compound & symmetry & system & theory & remark & result \\
\hline
Cr4SiN3 & P63/mmc & - & GGA-PBEsol & not the ground state; doubtful & magnetic moment 0.31 μB/atom \\
PbH₄ & C2/c & P = 1 GPa & r2SCAN+D3(BJ) & - & theoretical minimum direct band gap 4.316 eV \\
fcc Ar & Fm-3m & - & PBEsol+D3(BJ) & - & volume 38.9 A^3/atom \\
Sc₃CoIn₂ & P4/mmm & P = 10 GPa & GGA-PBEsol & - & D(E) averaged from about 0.2 eV below to about 0.2 eV above EF 0.587 states/eV per atom; orbital part of the moment on the most strongly magnetic element 0.025 μ_B; spin polarization near the Fermi level -1.10 % \\
MnCr₃Ga₄ & P4/mmm & - & PET-OMat-S (machine-learned potential) & - & shear modulus (VRH average) 27.06 GPa; Hill-averaged Young's modulus 75.34 GPa; elastic stiffness constant C11 129.0 GPa; elastic stiffness constant C12 125.8 GPa; elastic stiffness constant C13 98.25 GPa; elastic stiffness constant C33 143.3 GPa \\
Li₂CuIn & F4̄3m & - & LAK & - & D(E) averaged from about 0.2 eV below to about 0.2 eV above EF 0.302 states/eV per atom; average electron speed at the Fermi level 10.70 10⁵ m/s \\
TiSi (titanium monosilicide) & P2₁3 & - & LDA & - & volume 14.6 A^3/atom \\
Al₇PN₂Sb₄ & R3m & - & r2SCAN+D4 & - & D(E) averaged from about 0.4 eV below to about 0.4 eV above EF 0.104 states/eV per atom \\
CuGe2Sb3 & Cc & at 1 GPa & GGA-PBEsol & - & D(E) averaged from about 0.4 eV below to about 0.4 eV above EF 0.170 states/eV per atom \\
CaTiH₄ & R3̄m & - & GGA-PBEsol & - & elastic stiffness constant C33 187.5 GPa; elastic stiffness constant C44 55.73 GPa; Voigt-Reuss-Hill Poisson ratio ν_VRH 0.260; isotropic aggregate VP 7.369 km s⁻¹; transverse sound velocity vt of the polycrystalline aggregate 4.198 km s⁻¹; Debye temperature from elastic constants 664.1 K \\
BaHg4Sb2 & C2/m & - & GGA-PBEsol & - & D(E) averaged from about 0.2 eV below to about 0.2 eV above EF 0.386 states/eV per atom \\
SnO (tin monoxide) & Pca2₁ & +1.5% uniaxial strain parallel to [100] & SCAN+rVV10 & - & electron effective mass 0.50 m_e \\
TaNbS₄ & Pm & - & r2SCAN+D3(BJ) & - & D(E) averaged from about 0.4 eV below to about 0.4 eV above EF 0.605 states/eV per atom \\
PbHfSe₃ & Pm3̄m & - & GGA-PBEsol & - & isotropic aggregate VP 3.699 km s⁻¹; transverse sound velocity vt of the polycrystalline aggregate 1.802 km s⁻¹; Debye temperature from elastic constants 201.1 K \\
Hg₃Zn₃Se₄Te₂ & P3m1 & +1% isotropic strain within the (0001) plane & r²SCAN & - & a-axis length 4.324 Å; c-axis length 20.99 Å; mass density 6.690 g/cc; mean nearest-neighbour distance 2.577 Å; minimum distance from Te to its nearest neighbors 2.646 Å; maximum distance from Te to its first-shell neighbors 2.788 Å \\
MnPdNiGa & I4̄m2 & +2% isotropic strain within the (001) plane & GGA-PBEsol & - & volume 13.0 A^3/atom \\